crystal  symmetry  system  theory  remark  result
amorphous In-Ga-Zn-O (In:Ga:Zn = 2:3:1)  -  In atom (bonded to 6 O at 2.12 to 2.30 Å), quenched structure 6, no defects  HSE06 on r2SCAN geometries  such values missed their lab check, which had only other elements; a learned potential made the glass  C_Q (e²qQ/h) of ¹¹⁵In 165 MHz
alpha-cristobalite SiO2 (101) surface carrying 4.9 × 10¹⁴ single silanols/cm²  -  band of the O-H stretch of weakly hydrogen-bonded OH bonded to Si (the lower in wavenumber of 2 such; one mode per cell) at the reacting site before the step O-H* + Ru(EtCp)(dmpd) → O-Ru(EtCp)* + Hdmpd (dmpd = 2,4-dimethylpentadienyl), A_cell = 1.6 nm²  r2SCAN+rVV10  not checked against measurements  infrared band strength per cell for out-of-plane polarisation 18 km/mol
clean platinum (111) surface  -  ordered monolayer of the carboxylic acid C12H24O3 (R-COOH → RCOO* + ½ H2, R = 11-hydroxyundecyl), 5 molecules per square nanometre, with 1 in the computational cell  rev-vdW-DF2  not checked against measurements  grafting energy per molecule from the vapour onto the ungrafted surface (favourable when negative) -1.16 eV; SAM formation energy per area vs the unfunctionalized surface and gas-phase precursor (favorable when negative) -5.8 eV/nm²; bare-substrate work function 5.98 eV
the aqueous cleavage of the In-As bond of In(OH)2(H2O)-AsH2 (a cluster model of InAs) by OH⁻  -  2 further explicit waters, etchant at 1 mol/L, hydrolysis  ωB97M-V/C-PCM//B3LYP-D4  this method missed its lab check; no saddle was found, so a constrained structure stands in for it; includes the metal's uptake of water; the metal may hold too few waters  G_rel of the first TS (In-O forming, In-As breaking) at 25 °C, referenced to the free reactants 35.5 kJ/mol
added Mo atom in a-Y2O3  -  charge state q = +4, electron chemical potential at midgap, average over the cells' most stable sites  DD-PBE0 on r2SCAN geometries  not checked against measurements; a learned potential made the glass; the glass settled further in some cells  solution energy relative to a free Mo atom -5.53 eV
loss of one H atom from adsorbed CH<sub>2</sub>CF<sub>2</sub> to the Ir(100) surface, leaving CHCF<sub>2</sub>* and H*  -  -  harmonic transition-state theory on optB88-vdW//rev-vdW-DF2  the same calculation in rev-vdW-DF2 missed its lab check on barriers  log10 of the forward rate constant in s⁻¹ at 200 °C 8.7; log10 of the forward rate constant in s⁻¹ at 300 °C 9.4; log10 of the forward rate constant in s⁻¹ at 400 °C 9.9; log10 kb (s⁻¹ per site, unit coverages) at 300 °C 7.4; log10 of the reactive sticking probability at 300 °C 0.0
one hydrogen atom replacing aluminum in the outermost plane of the aluminum-terminated (110) face of gamma-TiAl  -  indices of the four-atom cell, H sits at the side of the vacancy, whose formation is included  r2SCAN+rVV10 on rescaled rev-vdW-DF2 geometries  the same calculation in rev-vdW-DF2 missed its lab check on pure metals; the slab may have a lower magnetic state  H-for-Al substitution energy vs. ½ H2(g) and bulk Al 0.77 eV; segregation energy relative to the equivalent site 5.5 Å below the surface (negative if this site is favored) -1.46 eV
oxygen ingress at the Al/Ru-terminated (110) face of RuAl  -  most weakly bound O adatom at a coverage of 5.3 atoms/nm² (4 per cell), the rest remaining adsorbed, from its most stable surface site to its most stable subsurface site within 2.15 Å of the surface  r2SCAN+rVV10 + harmonic transition-state theory on rescaled rev-vdW-DF2 geometries and vibrations  not checked against measurements; the slab may have a lower magnetic state  rate constant at 200 °C expressed as log₁₀(k/s⁻¹) -6.0; rate constant at 300 °C expressed as log₁₀(k/s⁻¹) -2.7; rate constant at 400 °C expressed as log₁₀(k/s⁻¹) -0.4
amorphous In-Ga-Zn-O (In:Ga:Zn = 1:4:1)  -  Ga atom (bonded to 4 O; 3.24 Å from the defect) at interstitial H (charge -1; as a hydroxyl; nearest metals Ga at 2.5 Å, Ga at 2.5 Å, Ga at 2.7 Å, Ga at 2.9 Å and Zn at 2.9 Å)  r2SCAN  such values missed their lab check; a learned potential made the glass; metals trap two of the electrons, and in HSE06 such forms are almost never as stable as charge +1; includes a lasting rearrangement of the glass  ⁷¹Ga NMR quadrupolar coupling parameter C_Q 19.8 MHz; EFG tensor asymmetry 0.59
amorphous Ga-Zn oxide (Ga:Zn = 1:1)  -  Zn atom (bonded to 4 O; 3.02 Å from the defect) at an O vacancy holding one H (charge -1; as H on metal; the missing O was bonded to 2 Ga and 1 Zn; nearest metals Ga at 1.4 Å, Ga at 2.0 Å, Zn at 2.0 Å, Ga at 3.3 Å and Ga at 3.5 Å)  HSE06 on r2SCAN geometries  such values missed their lab check; a learned potential made the glass; metals trap two of the electrons; includes a lasting rearrangement of the glass  ⁶⁷Zn quadrupolar coupling constant C_Q -11.4 MHz
4H-silicon carbide  P6_3mc  vacancy on the C sublattice neighboring vanadium at the Si position, 4H polytype, charge 0, spin 1/2, on the hexagonal site of C and the hexagonal site of Si, about Cs symmetry, nucleus: V with 3 C at 2.05 Å, part of the defect and with the most spin  HSE06  transition-metal guests' couplings missed their lab check; the orbital term is left out, and may be large  isotropic ⁵¹V hyperfine coupling constant -77.9 MHz; vanadium-51 axial hyperfine parameter b (with A∥ = a + 2b) -39.3 MHz
pristine Mo(110)  -  band of the umbrella of CH3 bonded to three Mo (mixed with the antisymmetric deformation of CH3 bonded to three Mo; one mode per cell) at the reacting site after the step GaMe3 → GaMe2* + Me*, A_cell = 1.1 nm²  rev-vdW-DF2  such values missed their lab check in r2SCAN+rVV10; the product may have lower forms  harmonic wavenumber 1208 cm^-1
2H-molybdenum disulfide  -  point defect Pt_Mo  DD-RSH-CAM  spin-orbit coupling matters here, and is left out; less sure for a partly filled d or f shell; a charge may not be stable  (2−/−) CTL below the CBM 0.02 eV
non-crystalline Ga-Zn oxide of metal composition Ga:Zn = 1:2  -  O atom (of a hydroxyl; neighbours Ga at 1.97 Å (which has 4 O), Zn at 1.98 Å (4 O); H at 0.979 Å; 0.98 Å from the defect) at interstitial H (charge +1; as a hydroxyl; nearest metals Zn at 2.3 Å, Ga at 2.4 Å, Ga at 2.8 Å, Zn at 3.0 Å and Zn at 3.1 Å), smeared by 1 eV, energy axis anchored to the peak position measured for ZnO  r2SCAN with half a core hole  such values missed their lab check; a learned potential made the glass; includes a lasting rearrangement of the glass  leading-edge position of the O K-edge XAS at σ_abs = 0.25 Mb 534.47 eV; intensity-weighted mean energy of the O K-edge absorption (528–548 eV) 539.96 eV; position of the only O K-edge absorption peak 538.3 eV
reaction Rh(C2H4)2(acac)* → Rh(CH3C(O)CHC(CH2)O)(C2H4)2* + H* on Rh(111) precovered with 5.1 C2H5 per nm²  -  1.57 nm² cell, acac: acetylacetonate  harmonic transition-state theory on RPBE//rev-vdW-DF2  the barrier may be too high, as the path starts above the reactants' lowest state; may be too fast, as any rise to the separated fragments isn't counted; the reactant is unbound in this method, so this means little  log10 of the forward rate constant in s⁻¹ at 200 °C -12.6; log10 of the forward rate constant in s⁻¹ at 300 °C -8.4; log10 of the forward rate constant in s⁻¹ at 400 °C -5.3
TiN(001)/a-Al2O3/TiN(001) (+5.2 O/nm²)  -  N atom (bonded to 6 Ti at 2.10 to 2.15 Å; 3.0 Å from the defect's centre; 2.2 Å into the electrode from the electrode's other outer plane) at an N vacancy (4.3 Å into the electrode from the electrode's outer plane) in a stack  PBEsol ΔSCF on r2SCAN geometries  atoms' shifts narrowly missed their lab check; one small model of the interface; the stack has a lower, rebuilt form  N 1s CEBE (zero at EF, scale calibrated to one measured line) 397.35 eV; N 1s core-level shift relative to the mean binding energy inside the defect-free electrode -0.15 eV; nitrogen 1s chemical shift excluding final-state screening, referred to the average photoemission line inside the electrode when the defect is not present -0.13 eV; N 1s final-state shift vs. the mean peak position in the electrode interior in the absence of the defect -0.02 eV
B1-phase GaN with Li occupying 12.5% and Ta occupying 12.5% of cation sites  -  unstressed, disorder represented by a single Ga36Li6Ta6N48 quasirandom cell  PBEsol  the same calculation in r2SCAN+rVV10 missed its lab check  energy difference from the wurtzite phase, E − E_wurtzite 349.3 meV per formula unit
reaction Al(N(CH3)2)3* → Al(N(CH3)2)2* + N(CH3)2* on Al-terminated θ-CuAl2(001) precovered with 2.2 hfac per nm²  -  1.83 nm² cell, hfac: hexafluoroacetylacetonate  RPBE//rev-vdW-DF2  the layer has a lower arrangement that the search missed; the surface itself rearranges; the layer rearranges into a higher form than its reference, and a lower one may exist; the search may have missed a lower arrangement of the layer; it binds differently on the clean surface  change in apparent activation energy relative to the clean surface, both measured from the gas phase 3.89 eV
ferroelectric LiNbO3  R3c  Pb on Li's site, in the growth that favours it most, with chemical potentials relative to the elements of 0 eV for Pb and -2.27 eV for Li  r2SCAN with HSE06 band edges  not checked against measurements  formation energy in the +3 charge state with the Fermi level at the valence band maximum -6.91 eV; formation energy in the +2 charge state with the Fermi level at the valence band maximum -4.00 eV; formation energy in the +1 charge state with the Fermi level at the valence band maximum -1.60 eV; formation energy with the Fermi level at midgap 0.64 eV
hexagonal Pd2Si (palladium silicide)  P-62m  point defect Sn_i  optB86b-vdW on r2SCAN geometries  not checked against measurements; a lower, disordered structure isn't counted  dissolution energy of Sn, referenced to bulk Sn 0.70 eV
ZnO (zinc oxide)  -  point defect Os_Zn, +3 charge state, S = 1/2, symmetry close to Cs  DD-PBE0 on HSE06 geometries  -  total net spin on oxygen atoms 0.28 electrons; total net spin on osmium atoms 0.69 electrons; total net spin on zinc atoms 0.03 electrons
polar o-HfO2 co-doped on the cation sublattice with Sr (6.25%) and W (6.25%)  -  unstressed, disorder represented by a single Hf28Sr2W2O64 quasirandom cell  r2SCAN+rVV10  -  cell volume per cation 33.64 Å³; ⟨δ_polar⟩ of the anions from fluorite sites 0.278 Å
diamond cubic Si  Fd-3m  C on Si's site next to In on Si's site, charge 0, spin 1/2, about Cs symmetry, nucleus: Si with 4 Si at 2.34 to 2.36 Å, 2.34 Å from the atom with the most spin, mean of 2 alike  HSE06  the cell is far too small for this state; the isotropic part lacks core polarization  smallest-magnitude principal value of the ²⁹Si hyperfine tensor 2.59 MHz; ²⁹Si hyperfine parameter A2 (principal values ordered by magnitude) 3.19 MHz; largest-magnitude principal component of A(²⁹Si) -10.2 MHz
amorphous HfO2 with 6.7 OH per nm², then modified (OH replaced by F: 6.7 per nm²)  -  recoil ejection of HfF from the surface, kick along the outward normal to the group HfF as a whole, which has 2 Hf-O and 3 Hf-F bonds to the surface and whose Hf lies 1.90 Å below the highest atom, 1.19 nm² cell at 0 K, one trajectory after a recoil of 16.91 eV, the departing fragment being the kicked atoms with any ligands that hung on them, less any that have broken away  r2SCAN molecular dynamics  a learned potential made the glass  force opposing the fragment's departure at 14.26 fs 5.97 eV/Å; force opposing the fragment's departure at 26.52 fs 8.28 eV/Å; force opposing the fragment's departure at 42.92 fs 8.77 eV/Å; force opposing the fragment's departure at 66.58 fs 4.54 eV/Å; force opposing the fragment's departure at 95.23 fs 2.04 eV/Å; force opposing the fragment's departure at 133.89 fs 1.91 eV/Å